| compound | symmetry | case | functional | remark | result |
|---|---|---|---|---|---|
| InGaN2 | Cm | +3% uniaxial strain along [001] | GGA-PBEsol | - | hole effective mass (harmonic mean over directions) 0.157 m_e; total energy per atom referenced to zero strain 8.935 meV per atom; uniaxial tensile stress (negative in compression) 7.423 GPa |
| ordered Ge₀.₅Si₂.₅N₄ | I-4, no. 82 | +1.5% axial strain in the [110] direction | GFN1-xTB (tight binding) | doubtful | hole effective mass (harmonic mean over directions) 2.436 m_e |
| ordered Sc₀.₅In₀.₅N | Amm2, no. 38 | - | rev-vdW-DF2 | - | hole effective mass (harmonic mean over directions) 0.664 m_e |
| ordered Sc₀.₆Al₀.₄N | Immm, no. 71 | +4.5% [100]/[001] shear strain | DFT-LDA | - | hole effective mass (harmonic mean over directions) 0.406 m_e; total energy per atom referenced to zero strain 8.154 meV per atom; shearing stress 5.967 GPa |
| Cd3Zn2S3Se2 | Cm | - | GGA-PBEsol | - | hole effective mass (harmonic mean over directions) 0.249 m_e |
| In₃ClBr₂ | P-6m2, no. 187 | - | DFT-LDA | - | hole effective mass (harmonic mean over directions) 0.204 m_e; Voigt–Reuss–Hill shear modulus 3.83 GPa; modulus of elasticity (Hill average) 10.81 GPa; stiffness matrix element C11 19.63 GPa; stiffness matrix element C12 18.78 GPa |
| PbGe₄Se₃Te₂ | R3m, no. 160 | (0001) in-plane biaxial strain of +1.2% | optB88-vdW | - | hole effective mass (harmonic mean over directions) 0.372 m_e; total energy per atom referenced to zero strain 1.829 meV per atom; average in-plane stress (tensile positive) 0.873 GPa |
| Al4S3Se3 | P2/m | - | DFT-LDA | doubtful | hole effective mass (harmonic mean over directions) 0.455 m_e |
| CdSnO₂ | P4mm, no. 99 | at the lattice parameters of SnZnO₂ | SCAN | - | hole effective mass (harmonic mean over directions) 0.699 m_e |
| SbFeO3 | P4mm | - | DFT-LDA | doubtful | hole effective mass (harmonic mean over directions) 2.452 m_e |
| GaAlLa₂O₆ | R-3, no. 148 | at 20 gigapascals | GGA-PBEsol | doubtful | hole effective mass (harmonic mean over directions) 1.154 m_e |
| Zr2TiGeO8 | Cm | +3% biaxial strain in the (100) plane | r²SCAN | doubtful | hole effective mass (harmonic mean over directions) 6.043 m_e; total energy per atom referenced to zero strain 13.98 meV per atom |
| beta-Si₃N₄ | - | +1.6% axial strain in the [0001] direction | GFN1-xTB (tight binding) | - | hole effective mass (harmonic mean over directions) 1.672 m_e; total energy per atom referenced to zero strain 2.852 meV per atom; uniaxial tensile stress (negative in compression) 5.010 GPa |
| Zr₂SiGeO₈ | Pmmm, no. 47 | (010) biaxial strain, ε_∥ = -1.5%, ε_⊥ = 0 | GGA-PBEsol | - | hole effective mass (harmonic mean over directions) 2.305 m_e; total energy per atom referenced to zero strain 9.827 meV per atom; average in-plane stress (tensile positive) -9.836 GPa |
| Ga₄N₃Cl₃ | - | 2D form, -1% uniaxial strain along the shortest lattice vector | PBE+D3(BJ) | - | hole effective mass (harmonic mean over directions) 2.137 m_e |
| ZrSiO4 | Imm2 | +2.4% shear strain between [100] and [001] | GGA-PBE | doubtful | hole effective mass (harmonic mean over directions) 2.916 m_e |